Calculated properties

1. IrCoCuAl3 (P4mm), neutral copper vacancy (V(Cu)), 24-atom simulation cell, with respect to the elemental phases: LDA (remark: doubtful: it includes the strain energy of another functional's geometry) E_form 0.72 eV
2. TiAu4 (C2/m): PBEsol lattice constant a 9.132 angstrom, b-axis lattice constant 3.955 angstrom, c lattice constant 6.457 angstrom
3. B3Al3P5As (Pmm2), neutral phosphorus vacancy (V(P)) (site 2 of 3), 24-atom simulation cell, with respect to the elemental phases: PBE E_form 2.94 eV
4. W2Si3Ge (Amm2), (010)-oriented surface, slab thickness = 6.9 Å: PBE work function 4.36 eV
5. InGaAlP3 (Cm), neutral P vacancy (next to 1 Al, 1 Ga and 2 In), under +1.6% of biaxial strain in the (100) plane (on the ordered crystal's own axes), 36-atom cell: r2SCAN (remark: doubtful) total magnetization of the cell 0.424 μB, maximum atom-resolved spin moment 0.081 μB
6. tetradymite Bi2Te2S, two-dimensional (2D) nanosheet, 1L: r²SCAN+D3(BJ) mean nearest-neighbor separation 3.016 angstrom, geometric thickness (center to center of the outermost atoms) 7.047 angstrom, lattice constant a 4.244 angstrom
7. Fe2ZrSi2 (I4/mmm): PET-OMat-S (machine-learned potential) E_form -0.66 eV per atom
8. 3C-SiC, substitutional antimony impurity at the silicon site (Sb(Si)), 1/27 substitution: TASK (remark: doubtful) total magnetization of the cell 0.325 μB, maximum atom-resolved spin moment 0.005 μB
9. PtSeTe (P3m1), two-dimensional (2D) nanosheet, 1L: rev-vdW-DF2 (remark: doubtful) ionization potential (IP) 5.78 eV
10. Ti2MnOs (Fm-3m): PET-OMat-S (machine-learned potential) average volume per atom 14.1 Å³/atom
11. α-Si3N4, substitutional oxygen impurity at the nitrogen site (O(N)) (site 4 of 4), 1/16 substitution: r2SCAN lattice constant a 7.775 angstrom, c lattice constant 5.620 angstrom, mean dopant–neighbour distance over the 3 closest atoms 1.801 angstrom, change in cell volume per atom 0.651 %
12. Mg2CdZnO4 (Pmm2): r2SCAN mean Cd–neighbor distance (6 nearest neighbors) 2.268 angstrom